Within DFT (r2SCAN), the lanthanum niobium oxide La₂NbO₄ [Cm, No. 8] is found to have a net magnetic moment of 0.00 μB per atom.
Within r²SCAN+U, the cobalt chromium zirconium oxide CoCrZrO₅ [Cc, No. 9] is found to have a net magnetic moment of 0.62 μB per atom.
Within r²SCAN+U+rVV10, the nickel tin oxide Ni₃SnO₅ [Pca2₁, No. 29] is found to have a net magnetic moment of 0.00 μB per atom.
Within r²SCAN+U, the nickel vanadium oxide Ni₃VO₅ [Pca2₁, No. 29] is found to have a net magnetic moment of 0.00 μB per atom.
the chromium ruthenium antimonide Cr₂RuSb₆ [P2₁/c, No. 14] was studied in r²SCAN+rVV10, where its net magnetic moment equals 0.00 μB per atom.
the titanium nickel nitride Ti₅NiN [P2₁/m, No. 11] was studied in DFT (r2SCAN), where its net magnetic moment equals 0.00 μB per atom.
Within r²SCAN+rVV10, the tantalum antimonide Ta₃Sb₄ [I4̄3d, No. 220] is found to have a net magnetic moment of 0.00 μB per atom.
Within rev-vdW-DF2, Ge₂SeS [Pmc2₁, No. 26] is found to have a net magnetic moment of 0.00 μB per atom.
Within r²SCAN+rVV10, the bismuth indium niobium telluride BiInNbTe₅ [P1, No. 1] (remark: the magnetic order is undecided) is found to have a net magnetic moment of 0.12 μB per atom.
Within r²SCAN+U+rVV10, VN₂O₇ [P1, No. 1] is found to have a net magnetic moment of 0.00 μB per atom.
half-Heusler MgNiSb was studied in DFT (r2SCAN), where its net magnetic moment equals 0.00 μB per atom.
Within r²SCAN+U, the copper gold titanium oxide Cu₂Au₂TiO₄ [P2/m, No. 10] (remark: the magnetic order is undecided) is found to have a net magnetic moment of 0.00 μB per atom.
Within DFT (r2SCAN), the barium strontium germanide Ba₂SrGe₂ [P2₁/c, No. 14] (remark: the magnetic order is undecided) is found to have a net magnetic moment of 0.05 μB per atom.
Within DFT (r2SCAN), the cadmium osmium oxide Cd₂Os₂O₇ [Fd3̄m, No. 227] is found to have a net magnetic moment of 0.00 μB per atom.
the rubidium titanium iridium oxide Rb₂TiIr₃O₁₂ [R3̄m, No. 166] was studied in DFT (r2SCAN), where its net magnetic moment equals 0.00 μB per atom.
Within r²SCAN+U, Li5Mn7O16 [R3] is found to have a net magnetic moment of 0.61 μB per atom.
Within DFT (r2SCAN), the gallium molybdenum oxide Ga₂MoO₅ [P2₁/c, No. 14] is found to have a net magnetic moment of 0.00 μB per atom.
VOF [P1̄, No. 2] was studied in r²SCAN+U (remark: the magnetic order is undecided), where its net magnetic moment equals 0.00 μB per atom.
Within r²SCAN+U, CaSmNiFeO₆ [P2₁, No. 4] (remark: 4f moments left out) is found to have a net magnetic moment of 0.50 μB per atom.
Within DFT (r2SCAN), NiSi2 [Fm-3m] is found to have a net magnetic moment of 0.00 μB per atom.
the manganese vanadium oxide MnVO₄ [P2₁, No. 4] was studied in r²SCAN+U, where its net magnetic moment equals 0.67 μB per atom.
Within DFT (r2SCAN), the copper indium oxide Cu₃InO₆ [R3̄m, No. 166] (remark: the magnetic order is undecided) is found to have a net magnetic moment of 0.14 μB per atom.
Within r²SCAN+rVV10, Cu2Hg2SnO5 [P1] is found to have a net magnetic moment of 0.00 μB per atom.
Within DFT (r2SCAN), the calcium zinc hafnium nitride CaZnHf₂N₄ [Pm, No. 6] is found to have a net magnetic moment of 0.00 μB per atom.